Computed values

[HISS] diamond (C), scandium on a lattice site (Sc_C), M_tot = 0 μ_B at q = +1, M_tot = 1 μ_B at q = 0 (remark: the spin is unsure; may be a broken-symmetry spin state): ΔQ (+1/0) = 2.55 amu^½ Å, largest atom displacement on changing charge state, +1/0 = 0.34 Å
[HISS + one-dimensional multiphonon theory with HSE06 coupling] wurtzite AlN (P63mc), Li on Al's site, net spin 1 μB at charge -1 and 0 μB at charge -2 (remark: from an extrapolated curve; other routes probably dominate; such values missed their lab check badly, and real capture can be far faster): hole trapping cross-section at 300 K, direct multiphonon mechanism, trap charge -2 before capture = 9.2e-16 cm²